## I2 stacking fault on (0001) in a random wurtzite Ga0.25In0.75N alloy, segregation not included
r2SCAN results
remark: this method missed its lab check
areal fault energy: 77.5 mJ/m²

## beryllium monoxide [P6₃mc], (0001) lamella of four cubic-stacked layers, for the two interfaces together
HSE06 on r2SCAN geometries results
remark: not checked against measurements
planar fault energy: 178 mJ/m²

## elemental ruthenium [Fm-3m], twinned slab bounded by two (111) twin boundaries three interplanar spacings apart, for the two interfaces together
RPBE on r2SCAN geometries results
remark: not checked against measurements
planar fault energy: -482 mJ/m²

## indium monoarsenide [F-43m], (111) coherent twin boundary, rotation-type twin, biaxially compressed by 2% in the fault plane
PBEsol on r2SCAN geometries results
remark: not checked against measurements
planar fault energy: 12.1 mJ/m²